Crystal; Functional; Remark; Valence offset (film less substrate) [eV]; Conduction offset (film less substrate) [eV]
InGaP2 (100) [zincblende (110)] on cubic SrZrO3 (100), fit 3; r2SCAN+rVV10 with HSE06 band edges; -; 2.30; -0.769
MgGeN2 (010) on Sr2Ge (001); r2SCAN+rVV10 with HSE06 band edges; -; -2.27; 1.12
BaHBr (101) on WSe2 (0001); r2SCAN+rVV10 with HSE06 band edges; -; -1.12; 1.54
P63/mmc MoSe2(0001) on Pnnm InS(010); r2SCAN+rVV10 with HSE06 band edges; -; 1.21; 0.723
Cu3AsS4 (010) on Sr3P4 (010); r2SCAN+rVV10 with HSE06 band edges; -; -0.270; -0.801
Rb2CaH4 (001) on Ba2SnO4 (001); r2SCAN+rVV10 with HSE06 band edges; -; 0.411; 0.416
NdNbO4 (22-1) on Ge (111); r2SCAN+rVV10 with HSE06 band edges; 4f levels left out; -3.50; 1.01
Er2O2Se (0001) on RbTbSe2 (0001); r2SCAN+rVV10 with HSE06 band edges; 4f levels left out; -2.56; -2.12